* 1T-SnSe2 (P-3m1), sheet, 2 layers: DFT-LDA ionization potential 6.08 eV
* InGaPSb (P3m1), (11-20) surface, 6.3 Å film: DFT (PBEsol) ionization potential 4.91 eV
* Ge3N4, (0001) thin film, about 8 Å thick, with P for the outermost N: DFT (PBE) ionization potential 5.72 eV
* BiSi2NbO8 (I-4m2), (100) surface, 3.4 Å film: DFT (PBEsol) ionization potential 6.48 eV
* YScN2 (yttrium scandium nitride) (C2/m, #12), (010) surface plane, 5.0 Å film: DFT-LDA ionization potential 2.96 eV
* YTaO4 (yttrium tantalum oxide) (P21/c, #14), (010) surface plane, 7.4 Å film: DFT (PBEsol) ionization potential 7.46 eV
* (111)-oriented alpha-CaF2 surface, 6.3 Å film: DFT (PBEsol) ionization potential 8.06 eV [experiment: CaF2 (Fm-3m): ionisation energy 11.96 eV (printed as work function, Fermi energy plus half the gap)]
* CaCuP (P63/mmc), (11-20) surface, 8.0 Å film: DFT (PBE) ionization potential 3.67 eV
* MgC2 (magnesium carbide) (I4/mmm, #139), (001) surface plane, 16.9 Å film: SCAN ionization potential 7.03 eV
* Ge4H, sheet: DFT (PBEsol) ionization potential 4.32 eV
* BiSbSeTe2 (R3m, #160), nanosheet, 1 layer: PBE+D3(BJ) (remark: doubtful) ionization potential 5.52 eV
* (11-20)-oriented Al5PAs3Sb surface (R3m, #160), 4.0 Å film: DFT (PBEsol) ionization potential 5.61 eV
* (010)-oriented Si2P2O surface (Cmc21, #36), 12.7 Å film: DFT-LDA ionization potential 5.21 eV
* LiNbO3 (C2/c), (001) surface, 19.6 Å film: DFT-LDA ionization potential 6.21 eV
* CdCl2 (cadmium chloride) (P-4m2, #115), nanosheet, 1 layer: r2SCAN+rVV10 ionization potential 8.30 eV
* Sc3Al2N5 (Immm), (001) surface, 15.2 Å film: SCAN ionization potential 3.17 eV
* SnSSe (P3m1, #156), nanosheet, 2 layers: DFT-LDA ionization potential 6.44 eV
* Ga2NAs (P3m1), (11-20) surface, 7.1 Å film: DFT (PBE) ionization potential 4.87 eV
* CsTlI2 (cesium thallium iodide) (P-3m1, #164), (10-10) surface plane, 9.0 Å film: DFT (PBE) ionization potential 5.53 eV
* monoclinic ZrO2 (P21/c), (010) surface, 5.2 Å film: DFT (PBE) ionization potential 3.84 eV
* Sc2Se2Te, nanosheet: vdW-DF-cx ionization potential 5.67 eV
* Sb4Se3Te3, S_{Te} (site 3 of 3) in a sheet, 1 in 6: HSE06@PBE (remark: doubtful) ionization potential 5.33 eV
* WMo2S6, sheet: DFT (PBEsol) ionization potential 5.89 eV
* (100)-oriented tetragonal GeO2 surface, 13.3 Å film: DFT (PBEsol) ionization potential 8.29 eV